* ordered Ge₀.₈₇₅Sn₀.₁₂₅ (space group Cm, no. 8): PET-OMat-S (machine-learned potential) formation energy 0.02 eV per atom
* Pb2NbZrO6 (space group P4/mmm), -3% biaxial strain in the (001) plane: PET-MAD-S 1.6 (machine-learned potential) ΔE vs. the undeformed cell 31.61 meV per atom, mean in-plane stress (negative in compression) -13.02 GPa
* CoVP₂O₈ (space group P2₁/m, no. 11): PBE+U largest atomic spin magnetic moment 2.760 μB
* ordered W₀.₅Mo₀.₅O₃ (space group P4mm, no. 99): revTPSS formation energy -1.89 eV per atom